Hg2Cd2SeTe3 (No. 156)
functional: PET-OMat-S (machine-learned potential)
Voigt–Reuss–Hill shear modulus: 13.02 GPa
Young's modulus E in the Hill approximation: 34.76 GPa
C11: 53.78 GPa
C12: 29.11 GPa
C13: 22.19 GPa
C33: 60.96 GPa